- baddeleyite-type hafnia, point defect Lu_Hf, net spin moment: 1 μB for charge 0, 0 μB for charge -1: DD-r2SCAN (remark: the same atoms are lower as another defect; from an extrapolated curve; such values missed their lab check) relaxation energy (charge 0, from the geometry of charge -1) 1.04 eV, Huang Rhys factor (charge 0, from the geometry of charge -1) 32
- non-crystalline In–Ga–Zn oxide with [In]:[Ga]:[Zn] = 3:2:1, In atom (neighbours O at 2.08, 2.09, 2.14, 2.15 and 2.46 Å; H at 2.02 Å; nearest metal In at 3.16 Å; 2.02 Å from the defect) at an O vacancy holding one H (charge 0; as H on metal; the missing O was bonded to 3 In; nearest metals In at 2.0 Å, In at 2.3 Å, In at 2.5 Å, In at 3.0 Å and In at 3.5 Å): LAK on r2SCAN geometries (remark: a learned potential made the glass; it may ionize in a larger cell; this form is never the stable one in HSE06) net s spin on the atom (in its PAW sphere) 0.007 electrons, net p spin on the atom (in its PAW sphere) 0.016 electrons, net d spin on the atom (in its PAW sphere) 0.005 electrons
- an isolated pair of neutral Ag and Bi atoms, lowest electronic state found, the interaction energy over the bare nuclei's repulsion: scalar-relativistic r2SCAN (remark: not checked against measurements) screening function (0.9 Å apart) 0.00841, screening function (1 Å apart) 0.00596, screening function (1.1 Å apart) 0.00427
- CH2-bridged OSG (SiCOH) with CH2 at 25% of the bridging sites (modeled as Si32C16O48H32), reaction Si-C + HF → Si-F + H-C of one molecule with one Si-C bond, molecule in place ahead of cleavage of one typical 1.86 Å bond, between the attacked Si center with 2 O and 2 C ligands and a leaving C connected to 2 H and 2 Si at 108, 110 and 118 degrees to that bond: r2SCAN+rVV10 (remark: the glass is a bond-switching model) Bader charge of the attacked Si 3.04 e, Bader charge of the leaving C -1.39 e, Bader charge of the molecule's F -0.79 e, Bader charge of the transferred H 0.76 e
- amorphous Si3N4 with 4.3 NH2 and 4.3 NH per nm², reaction N-H* + HfCl4 → N-HfCl3* + HCl at a full inhibitor layer of butanal (bound by butanal → C4H8O*; 0.9 per nm²), 1.16 nm² cell: rev-vdW-DF2//r2SCAN+rVV10 (remark: not checked against measurements; its edge-sharing tetrahedra may be unusually reactive; one patch of a glass that a learned potential made; the slab has a lower form) reaction energy (from the separated reactants to the adsorbed products) -0.99 eV, reaction energy (from the separated reactants to the separated products) -0.59 eV
- Ti–Sb pair (neutral atoms, isolated), lowest-energy electronic solution found, vs. two non-interacting atoms: scalar-relativistic CCSD(T) (remark: not checked against measurements) interaction energy (0.25 Å apart) 11429.7 eV, interaction energy (0.3 Å apart) 7379.8 eV, interaction energy (0.35 Å apart) 4974.4 eV, interaction energy (0.4 Å apart) 3490.0 eV, interaction energy (0.5 Å apart) 1889.4 eV, interaction energy (0.6 Å apart) 1053.4 eV
- gas-phase reaction [Y(NEtMe)3]2 → 2 Y(NEtMe)3: PBE0-D3(BJ) (remark: not checked against measurements) dissociation enthalpy at 298 K 241.0 kJ/mol, reaction entropy at 298 K and 1 bar 195 J/(mol K)
- aqueous conversion of [Ce(C3H3O4)(OH)(H2O)6]²⁺ (square antiprismatic, singlet, ligand bound by 1 carboxyl O, protonated at carboxyl O) to [Ce(C3H3O4)(OH)(H2O)5]²⁺ (pentagonal bipyramidal, singlet, ligand bound by 1 carboxyl O, protonated at carboxyl O), balanced by liquid water; ligand, in any protonation state: malonate: PBE0-D3(BJ)/SMD//B3LYP-D4 with no outer waters (remark: not checked against measurements) standard Gibbs energy change at 25 °C 8.0 kJ/mol
- reaction Ir(CH2CHCCH2)(Cp)* → Ir(Cp)* + CH2CHCCH2* on Ir(111): RPBE//rev-vdW-DF2 activation barrier from the adsorbed reactant 0.10 eV
- gas-phase reaction CoHF → Co + HF: PBE0-D3(BJ) (remark: not checked against measurements) reaction enthalpy at 298 K 156.6 kJ/mol, reaction entropy at 298 K and 1 bar 110 J/(mol K)
- Li–Ti pair (neutral atoms, isolated), lowest-energy electronic solution found, vs. two non-interacting atoms: scalar-relativistic CCSD(T) (remark: not checked against measurements) interaction energy (0.3 Å apart) 688.9 eV, interaction energy (0.35 Å apart) 474.7 eV, interaction energy (0.4 Å apart) 337.3 eV, interaction energy (0.45 Å apart) 247.2 eV, interaction energy (0.5 Å apart) 186.8 eV, interaction energy (0.6 Å apart) 114.1 eV
- Ru(0001) (clean) vs. a-HfO2 (6.7 OH nm⁻²), initial uptake of (cyclopentadienyl)tris(dimethylamido)hafnium after the inhibitor acetylacetone (enol) (100 Pa; a layer with a one-molecule gap in each cell wherever it stays), p_precursor = 10 Pa: transition-state theory on r2SCAN+rVV10 (no better than guessing on published processes) (remark: this method missed its lab check on sticking probabilities; first steps on ideal surfaces, not a film's selectivity; one patch of a glass that a learned potential made; this approach missed its lab check on selectivity; uptake on HfO2 is rough) log10 of the uptake rate on Ru(0001) over that on HfO2 (150 °C) 18.8, log10 of the uptake rate on Ru(0001) over that on HfO2 (250 °C) 15.7, log10 of the uptake rate on Ru(0001) over that on HfO2 (350 °C) 12.9
- Ga substituting for Al at the Σ5 (210)[001] symmetric tilt grain boundary in fcc Al, one Ga atom per 0.18 nm² of boundary, pulled along its normal at 0 K with the lateral lattice held, 32-site bicrystal 4.0 Å across at its narrowest with boundaries 15 Å apart, strain counted from the clean bicrystal's length, tension positive: GGA-PBEsol normal stress (at 16.5% strain) 8.3 GPa
- β-ZrF4 (-111) surface, top Zr atom (originally bonded to 6 F) carrying 1 HCOO (the surface has 1 F fewer), 1.80 nm² supercell: r2SCAN+rVV10 Bader charge of the Zr atom 2.85 e, total Bader charge of the ligands -0.65 e, outward displacement of the Zr atom 0.13 Å, length of the Zr atom's shortest bond to the surface 2.08 Å, number of the Zr atom's remaining bonds to the surface 4
- As–Ru pair (neutral atoms, isolated), lowest-energy electronic solution found, vs. two non-interacting atoms: scalar-relativistic r2SCAN (remark: not checked against measurements) interaction energy (0.3 Å apart) 9078.0 eV, interaction energy (0.35 Å apart) 6058.2 eV, interaction energy (0.4 Å apart) 4219.6 eV, interaction energy (0.45 Å apart) 3057.7 eV, interaction energy (0.5 Å apart) 2194.9 eV, interaction energy (0.6 Å apart) 1160.5 eV
- non-crystalline In–Ga–Zn oxide with [In]:[Ga]:[Zn] = 2:2:1, Zn atom (bonded to 4 O at 1.91 to 2.06 Å), pristine structure from quench run 5: LAK on r2SCAN geometries (remark: such values missed their lab check; a learned potential made the glass) quadrupole coupling C_Q of ⁶⁷Zn 15.2 MHz
- cyclic CH2CH2CH2CH2CH2CH2 adsorbed on the Rh(211) surface: detailed balance with unit sticking on optB88-vdW//rev-vdW-DF2 (remark: the same calculation in rev-vdW-DF2 missed its lab check on binding energies) log10 of the desorption rate constant in s⁻¹ (200 °C) 5.8, log10 of the desorption rate constant in s⁻¹ (300 °C) 7.5, log10 of the desorption rate constant in s⁻¹ (400 °C) 8.6
- bcc Mo Σ5 (310)[001] symmetrical tilt grain boundary with N impurity, 1 solute atom per 0.78 nm²: GGA-PBEsol (remark: only its sign in r2SCAN was checked against measurements) Rice-Wang change in the work of separation per solute atom (negative if embrittling) (solute at its most stable site on either fracture surface) -0.85 eV
- non-crystalline In–Ga–Zn oxide with [In]:[Ga]:[Zn] = 3:1:1, In atom (bonded to 6 O; 3.81 Å from the defect) at an O vacancy (charge 0; the missing O was bonded to 3 In; nearest metals In at 1.9 Å, In at 1.9 Å, In at 2.0 Å, Ga at 3.5 Å and In at 3.8 Å): r²SCAN (remark: not checked against measurements; a learned potential made the glass; with the core hole its sign may differ) initial-state In 1s binding-energy shift (relative to its element's mean in the defect-free film) 0.04 eV, initial-state In 1s binding-energy shift (relative to the same atom without the defect) 0.06 eV
- the gas-phase reaction AlMe2(NHiPr) → AlHMe2 + HN=CMe2: PBE0-D3(BJ) (remark: not checked against measurements) reaction enthalpy at 298 K 179.9 kJ/mol, reaction entropy at 298 K and 1 bar 173 J/(mol K)
- L21 Ni2HfAl, DFT-r2SCAN optimised crystal structure: HSE mean Fermi velocity 5.37 ×10⁵ m/s
- otherwise H-passivated Si(111) surface, reaction SiCl4(g) → SiCl3* + Cl* (dissociative adsorption) at two neighbouring top atoms (bare Si and bare Si), 1.15 nm² supercell: transition-state theory on HSE06-D3(BJ)//r2SCAN+rVV10 (remark: r2SCAN+rVV10 missed its lab check on barriers) log10 of the rate of crossing the barrier in s⁻¹ (from the gas at 1 Torr, per free site, 400 °C) 2.0, log10 of the rate of crossing the barrier in s⁻¹ (from the gas at 1 Torr, per free site, 600 °C) 2.0, log10 of the rate of crossing the barrier in s⁻¹ (from the gas at 1 Torr, per free site, 800 °C) 2.1, log10 of the rate of crossing the barrier in s⁻¹ (from the gas at 1 Torr, per free site, 1000 °C) 2.2, log10 of the rate constant of crossing the barrier in s⁻¹ (from the adsorbed state, 400 °C) 9.0, log10 of the rate constant of crossing the barrier in s⁻¹ (from the adsorbed state, 600 °C) 9.8
- antipolar o-Hf0.5Zr0.5O2 (Pbca) with 6.25% Dy cation substitution compensated by 1.56% vacancies on the O sublattice, relaxed lattice parameters and positions (zero stress), one Hf15Zr15Dy2O63 SQS, no configurational averaging: r2SCAN+rVV10 (remark: not checked against measurements) shortest edge of the pseudocubic cell 5.029 Å, middle edge of the pseudocubic cell 5.095 Å, longest edge of the pseudocubic cell 5.255 Å
- zinc-blende InP (F-43m), O on P's site next to a vacancy of In, charge -2, atom: P with 3 In at 2.52 to 2.53 Å, 2.2 Å from the defect: r²SCAN Bader charge of P (ground state) -0.68 e, change in the Bader charge of P (from the perfect crystal) 0.14 e